DFT results

AuBr [I41/amd] (at 2 GPa) was studied in AM05, where its hole mass (harmonic mean over directions) equals 0.326 m_e. GaAsP2Se6 [R3] was studied in LDA, where its hole mass (harmonic mean over directions) equals 0.410 m_e. fluorite cadmium fluoride [Fm-3m] (at p = 12 GPa) was studied in r2SCAN, where its hole mass (harmonic mean over directions) equals 2.814 m_e. Within PBE, TlReS4 [I41/amd] (at p = 3 GPa) is found to have a hole mass (harmonic mean over directions) of 0.546 m_e. Ta2NbPO10 [Pmm2] was studied in r2SCAN, where its hole mass (harmonic mean over directions) equals 2.671 m_e. Within PBE, HfZr3S8 [P-4m2] is found to have a hole mass (harmonic mean over directions) of 0.392 m_e. Within PBE, GeSi3 [P3m1] (+1.2% biaxial strain in the (0001) plane) (remark: doubtful: the gap is so narrow that the bands may be inverted) is found to have a hole mass (harmonic mean over directions) of 0.169 m_e. Within WC, Rb2Li2TeSe3 [P3m1] (at p = 0.5 GPa) is found to have a hole mass (harmonic mean over directions) of 1.103 m_e. Within PBEsol, B3NP2 [P3m1] is found to have a hole mass (harmonic mean over directions) of 0.359 m_e. Within PBE+rVV10L, CSiO4 [F-43m] (remark: doubtful) is found to have a hole mass (harmonic mean over directions) of 1.443 m_e. Within PBE+D3(BJ), LiAsBr4 [C2/m] is found to have a hole mass (harmonic mean over directions) of 0.950 m_e, a shear modulus (Hill average) of 9.76 GPa, a Young's modulus (Hill average) of 24.62 GPa and a Poisson's ratio (Hill average) of 0.261. Within PBE, an atomically thin sheet of germanium monosulfide (+2.4% in-plane biaxial strain) is found to have a hole mass (harmonic mean over directions) of 0.815 m_e, an energy relative to the unstrained cell of 6.033 meV/atom and a mean in-plane stress, positive in tension of 0.921 N/m. Within r2SCAN, MgGeO2 [P4mm] (remark: doubtful) is found to have a hole mass (harmonic mean over directions) of 1.460 m_e. BaSrHfSnO6 [F-43m] was studied in PBEsol (remark: doubtful), where its hole mass (harmonic mean over directions) equals 1.129 m_e. Within rVV10, GeSi11 [P3m1] is found to have a hole mass (harmonic mean over directions) of 0.220 m_e. Within PBE+D3(BJ), PbCdSSe [P3m1] (on the lattice of PbZnSSe) (remark: doubtful: the gap is so narrow that the bands may be inverted) is found to have a hole mass (harmonic mean over directions) of 0.362 m_e. La3NbO7 [Cmcm] (-2.4% uniaxial strain along [100]) was studied in LDA, where its hole mass (harmonic mean over directions) equals 2.256 m_e, its energy relative to the unstrained cell equals 4.565 meV/atom and its uniaxial stress, positive in tension equals -4.109 GPa. cubic lead titanate [Pm-3m] was studied in revTPSS, where its hole mass (harmonic mean over directions) equals 0.417 m_e. CaCdS2O8 [Amm2] (+1.2% uniaxial strain along [100]) was studied in PBEsol (remark: doubtful), where its hole mass (harmonic mean over directions) equals 3.402 m_e. lithium hydroxide [P4/nmm] was studied in rev-vdW-DF2, where its hole mass (harmonic mean over directions) equals 1.867 m_e. Within GLLB-SC, CdMg2ZnS3Se [Cm] (+2.4% (001) biaxial strain, out-of-plane dimension fixed) is found to have a hole mass (harmonic mean over directions) of 0.627 m_e. Within rVV10, alpha-molybdenum ditelluride is found to have a hole mass (harmonic mean over directions) of 1.419 m_e. Within PBE+D3(BJ), wurtzite BP [P63mc] is found to have a hole mass (harmonic mean over directions) of 0.369 m_e. Sn5Zn2O7 [C2/m] was studied in r2SCAN, where its hole mass (harmonic mean over directions) equals 0.289 m_e. Within LAK, rhodochrosite (manganese carbonate) (remark: doubtful) is found to have a hole mass (harmonic mean over directions) of 3.899 m_e. Li2HOI [Pnma] was studied in r2SCAN (remark: doubtful), where its hole mass (harmonic mean over directions) equals 2.335 m_e. Within PBE, RbCdScN2 [P-4m2] is found to have a hole mass (harmonic mean over directions) of 1.627 m_e, a shear modulus (Hill average) of 17.25 GPa, a Young's modulus (Hill average) of 45.88 GPa, an elastic constant C11 of 102.3 GPa and an elastic constant C12 of 56.02 GPa. Within r2SCAN, KLaTiO4 [P4/nmm] (+1.6% equibiaxial strain in (001)) (remark: doubtful) is found to have a hole mass (harmonic mean over directions) of 5.355 m_e. Within RPBE, trigonal lithium niobate is found to have a hole mass (harmonic mean over directions) of 2.232 m_e. InB7N8 [Cmm2] (at p = 2 GPa) was studied in LDA (remark: doubtful), where its hole mass (harmonic mean over directions) equals 0.697 m_e. Within r2SCAN+rVV10, an atomically thin sheet of tungsten diselenide (+0.5% in-plane biaxial strain) is found to have a hole mass (harmonic mean over directions) of 0.410 m_e, an energy relative to the unstrained cell of 0.724 meV/atom and a mean in-plane stress, positive in tension of 0.774 N/m. Within PBE, Ga6AsN5 [P31m] is found to have a hole mass (harmonic mean over directions) of 0.303 m_e.